Simulation summary

When Ca3Zn(100) surface (#62) (7.9 Å slab) is calculated with DFT-LDA (remark: doubtful: it includes the strain energy of another functional's geometry), the γ_surf is 0.74 J/m².

We ran r2SCAN meta-GGA on a neutral vacant tin site (next to 8 In and 4 Sn) in In4Sn5 (#139) (27-atom supercell) and found that its average outward displacement of the defect's nearest neighbors is -0.057 Å and its largest atomic shift in the host crystal is 0.058 Å.